Simulation summary

crystal, space group, system, functional, remark, workfunction [eV]
Al2Ru, Fddd, "(100) face, 5.9 Å film", GGA-PBEsol, -, 4.47
hexagonal Laves phase Fe2Hf, -, "(10-10) face, 12.6 Å film", GGA-PBEsol, -, 3.80
BiSn2Ga2, P4/mbm, "(100) face, 8.5 Å film", r²SCAN+SOC, -, 4.22
Al5Co2Ta, I4/mmm, "(100) face, 7.8 Å film", HSE06, -, 4.62
Al2Zn2Au5, C2/m, "(001) face, 20.7 Å film", r²SCAN, -, 4.48
Al5Co4Ir, Cmmm, "(100) face, 8.1 Å film", HISS, doubtful, 4.73
Al3Au2IrZrHf2, Amm2, "(010) face, 11.6 Å film", GGA-PBEsol, -, 3.79
TiPo, P63/mmc, "(10-10) surface, 6.5 Å film", LDA, -, 3.94
AuLa2Ge, P4/mmm, "(110) face, 5.1 Å film", GGA-PBEsol, -, 3.00
MgIn2, P-62m, "(10-10) surface, 9.7 Å film", LDA, -, 3.60
MgYPt2, Fm-3m, "(110) surface, 7.0 Å film", HSE06, doubtful, 3.66
ScHfP2, R-3m, "(10-10) surface, 5.3 Å film", MS0, -, 4.18
Sc4HfAl2, R-3m, "(10-11) surface, 12.3 Å film", r²SCAN+SOC, -, 3.31
ThBrCl, P21/m, "sheet, 2 layers", HSE06+D3(BJ), -, 4.73
IrRuSc2, -, "(110) film, about 9 Å thick, with Pt for the outermost Ir", r²SCAN, -, 4.20
CoTiGe, Pnma, "(100) face, 9.2 Å film", r²SCAN+rVV10, -, 2.93
L12 Cu3Ag, Pm-3m, "(111) face, 8.6 Å film", MS-B86bl, -, 4.60
CoFe4, Fmmm, "(010) face, 4.0 Å film", r²SCAN, -, 4.82
Ni2ZrMg, Fm-3m, "(110) face, 8.7 Å film", BEEF-vdW, -, 4.03
Mo5V4Ta, P4/mmm, "(101) face, 9.0 Å film", GGA-PBEsol, -, 4.03
HgSnS2, P-3m1, "(11-20) face, 10.9 Å film", GGA-PBEsol, -, 4.70
Co2NiSe4, C2/m, "(010) face, 8.9 Å film", optPBE-vdW, -, 5.20
BiSn5Mg6, Immm, "(001) face, 7.2 Å film", HSE06, doubtful, 4.05
Cu8Al, -, "(100) film, about 8 Å thick ({110} on the underlying cubic axes), with Ag for the outermost Cu", SOGGA, doubtful, 4.25